{"formula": "PtPdCu₂", "case": "(110)-oriented slab, roughly 8 Å in thickness, outermost Cu sites occupied by Au", "xc": "LDA", "work function φ [eV]": 5.77}
{"formula": "AuCr4GaS8", "sg": "F-43m", "case": "Co substituting for Au, 1 in 4", "xc": "SevenNet-0 (machine-learned potential)", "remark": "not the ground state", "substitutional energy [eV]": 0.20}
{"formula": "GaAl₂P₃", "sg": "P3m1", "case": "Ge_Ga defect (site 2 of 2), substitution level 1/8", "xc": "DD-r2SCANH", "remark": "doubtful", "calculated largest gap near E_F [eV]": 1.219, "total spin magnetic moment of the cell [μB]": 0.500, "largest local spin magnetic moment μ_spin [μB]": 0.077}
{"formula": "Rh₂NiAl₃", "sg": "P4/mmm", "case": "V_Ni (q = 0) defect, 24-atom cell, chemical potentials of the pure elements", "xc": "r2SCAN+rVV10", "E_f [eV]": 1.21}
{"formula": "VPt2S4Te2", "sg": "C2/m", "case": "sheet, 1 layer", "xc": "rVV10", "remark": "doubtful", "total magnetic moment per atom [μ_B/atom]": 0.14}
{"formula": "MgRh4ZnGa2", "sg": "P4/mmm", "case": "Hg substituting for Zn, 1 in 4", "xc": "PBEsol", "substitutional energy [eV]": 1.62}
{"formula": "Fr₂NiH₄", "sg": "I4/mmm", "xc": "HSE06", "volume [Å3/atom]": 24.6}
{"formula": "ZnIn13P10As4", "sg": "C2", "xc": "r2SCAN", "lattice constant a [Å]": 5.932, "unit cell dimension b [Å]": 41.63, "unit-cell edge length c [Å]": 5.906}